Computed values

a LiF(100)/LaCuOSe(100) junction, coincidence cell 2 was studied in r²SCAN+rVV10 with HSE06 band edges, where its valence band lineup (LiF measured from LaCuOSe) equals -5.21 eV and its conduction band lineup (LiF measured from LaCuOSe) equals 4.01 eV.
a PdF4(010)/ZnO(10-10) junction was studied in r²SCAN+rVV10 with HSE06 band edges, where its valence band lineup (PdF4 measured from ZnO) equals -0.815 eV and its conduction band lineup (PdF4 measured from ZnO) equals -0.381 eV.
Within r²SCAN+rVV10 with HSE06 band edges, a hexagonal CdS(10-10)/CuNbO3(110) junction is found to have a valence band lineup (CdS measured from CuNbO3) of -0.0903 eV and a conduction band lineup (CdS measured from CuNbO3) of -0.140 eV.
Within r²SCAN+rVV10 with HSE06 band edges, a BaTe(100)/RbBr(100) junction is found to have a valence band lineup (BaTe measured from RbBr) of 2.66 eV and a conduction band lineup (BaTe measured from RbBr) of -0.653 eV.
Within r²SCAN+rVV10 with HSE06 band edges, a CaF2(110)/RuSb2(110) junction, coincidence cell 2 is found to have a valence band lineup (CaF2 measured from RuSb2) of -4.73 eV and a conduction band lineup (CaF2 measured from RuSb2) of 4.24 eV.
Within r²SCAN+rVV10 with HSE06 band edges, F-43m CdTe(111)A on Pnma SnSe(100), fit 2 is found to have a valence band lineup (CdTe measured from SnSe) of -0.0932 eV and a conduction band lineup (CdTe measured from SnSe) of 0.215 eV.
Within r²SCAN+rVV10 with HSE06 band edges, a Cu2O(111)/cubic ZrO2(111) junction is found to have a valence band lineup (Cu2O measured from ZrO2) of 2.34 eV and a conduction band lineup (Cu2O measured from ZrO2) of -0.704 eV.
a BiAlO3(11-20)/PbSe(110) junction was studied in r²SCAN+rVV10 with HSE06 band edges, where its valence band lineup (BiAlO3 measured from PbSe) equals -2.08 eV and its conduction band lineup (BiAlO3 measured from PbSe) equals 1.29 eV.
Within r²SCAN+rVV10 with HSE06 band edges, a NaF(100)/Sr4As2O(001) junction, coincidence cell 2 is found to have a valence band lineup (NaF measured from Sr4As2O) of -5.53 eV and a conduction band lineup (NaF measured from Sr4As2O) of 1.55 eV.
a Sr2Si(001)/As2Te3(100) junction was studied in r²SCAN+rVV10 with HSE06 band edges, where its valence band lineup (Sr2Si measured from As2Te3) equals 0.400 eV and its conduction band lineup (Sr2Si measured from As2Te3) equals 0.526 eV.
a cubic CuI(100)/AuI(001) junction was studied in r²SCAN+rVV10 with HSE06 band edges, where its valence band lineup (CuI measured from AuI) equals 0.884 eV and its conduction band lineup (CuI measured from AuI) equals 1.34 eV.
Within r²SCAN+rVV10 with HSE06 band edges, a MgI2(0001)/ε-GaSe(0001) junction is found to have a valence band lineup (MgI2 measured from GaSe) of -1.45 eV and a conduction band lineup (MgI2 measured from GaSe) of 0.909 eV.
a NaF(100)/CsPbF3(100) junction was studied in r²SCAN+rVV10 with HSE06 band edges, where its valence band lineup (NaF measured from CsPbF3) equals -4.13 eV and its conduction band lineup (NaF measured from CsPbF3) equals 1.95 eV.
a KI(110)/K3P(0001) junction was studied in r²SCAN+rVV10 with HSE06 band edges, where its valence band lineup (KI measured from K3P) equals -3.44 eV and its conduction band lineup (KI measured from K3P) equals 0.400 eV.
F-43m CdTe(110) on I41/amd HfSiO4(101) was studied in r²SCAN+rVV10 with HSE06 band edges, where its valence band lineup (CdTe measured from HfSiO4) equals 2.23 eV and its conduction band lineup (CdTe measured from HfSiO4) equals -3.77 eV.
Within r²SCAN+rVV10 with HSE06 band edges, a SrS(100)/cubic CdS(100) junction, coincidence cell 2 is found to have a valence band lineup (SrS measured from CdS) of -0.0754 eV and a conduction band lineup (SrS measured from CdS) of 1.23 eV.
F-43m ZnS(110) on Pnma GdAlO3(001) was studied in r²SCAN+rVV10 with HSE06 band edges (remark: 4f levels left out), where its valence band lineup (ZnS measured from GdAlO3) equals 1.81 eV and its conduction band lineup (ZnS measured from GdAlO3) equals -1.62 eV.
Within r²SCAN+rVV10 with HSE06 band edges, a LiI(100)/PbZrO3(001) junction is found to have a valence band lineup (LiI measured from PbZrO3) of 0.985 eV and a conduction band lineup (LiI measured from PbZrO3) of 2.42 eV.
Within r²SCAN+rVV10 with HSE06 band edges, a SrF2(110)/SrHfO3(001) junction is found to have a valence band lineup (SrF2 measured from SrHfO3) of -4.77 eV and a conduction band lineup (SrF2 measured from SrHfO3) of -1.44 eV.
Within r²SCAN+rVV10 with HSE06 band edges, an Ag2O3(010)/BaSnO3(110) junction is found to have a valence band lineup (Ag2O3 measured from BaSnO3) of 0.422 eV and a conduction band lineup (Ag2O3 measured from BaSnO3) of -0.462 eV.
Within r²SCAN+rVV10 with HSE06 band edges, a RbBr(100)/Zn3Mo2O9(10-2) junction, coincidence cell 2 is found to have a valence band lineup (RbBr measured from Zn3Mo2O9) of 0.386 eV and a conduction band lineup (RbBr measured from Zn3Mo2O9) of 1.34 eV.
Within r²SCAN+rVV10 with HSE06 band edges, a SrF2(111)/Ge(111) junction is found to have a valence band lineup (SrF2 measured from Ge) of -4.79 eV and a conduction band lineup (SrF2 measured from Ge) of 3.61 eV.
a CdBr2(0001) [4H polytype]/La2O2S(0001) junction, coincidence cell 2 was studied in r²SCAN+rVV10 with HSE06 band edges, where its valence band lineup (CdBr2 measured from La2O2S) equals -2.24 eV and its conduction band lineup (CdBr2 measured from La2O2S) equals -2.43 eV.
Within r²SCAN+rVV10 with HSE06 band edges, an AlN(11-20)/c-BN(110) junction is found to have a valence band lineup (AlN measured from BN) of -0.158 eV and a conduction band lineup (AlN measured from BN) of -0.306 eV.
a La2Hf2O7(110)/cubic PbTiO3(110) junction was studied in r²SCAN+rVV10 with HSE06 band edges, where its valence band lineup (La2Hf2O7 measured from PbTiO3) equals -0.679 eV and its conduction band lineup (La2Hf2O7 measured from PbTiO3) equals 2.52 eV.
Within r²SCAN+rVV10 with HSE06 band edges, a HfGeO4(001)/CaO(100) junction is found to have a valence band lineup (HfGeO4 measured from CaO) of -3.02 eV and a conduction band lineup (HfGeO4 measured from CaO) of -2.09 eV.
Fm-3m LiCl(100) on Fd-3m ZnAl2S4(100) was studied in r²SCAN+rVV10 with HSE06 band edges, where its valence band lineup (LiCl measured from ZnAl2S4) equals -0.601 eV and its conduction band lineup (LiCl measured from ZnAl2S4) equals 3.88 eV.
Within r²SCAN+rVV10 with HSE06 band edges, a KH(100)/ZrOS(100) junction is found to have a valence band lineup (KH measured from ZrOS) of 0.459 eV and a conduction band lineup (KH measured from ZrOS) of 1.48 eV.
a KMgF3(100)/ZnCl2(010) junction was studied in r²SCAN+rVV10 with HSE06 band edges, where its valence band lineup (KMgF3 measured from ZnCl2) equals -1.84 eV and its conduction band lineup (KMgF3 measured from ZnCl2) equals 2.39 eV.
a BaTe(100)/ScTaO4(010) junction was studied in r²SCAN+rVV10 with HSE06 band edges, where its valence band lineup (BaTe measured from ScTaO4) equals 3.32 eV and its conduction band lineup (BaTe measured from ScTaO4) equals -0.433 eV.
Fm-3m SrTe(100) on P4/nmm BaHfN2(001) was studied in r²SCAN+rVV10 with HSE06 band edges, where its valence band lineup (SrTe measured from BaHfN2) equals -1.55 eV and its conduction band lineup (SrTe measured from BaHfN2) equals -1.49 eV.
Fm-3m LiI(110) on Pnma MgB4(101), fit 3 was studied in r²SCAN+rVV10 with HSE06 band edges, where its valence band lineup (LiI measured from MgB4) equals -2.43 eV and its conduction band lineup (LiI measured from MgB4) equals 1.86 eV.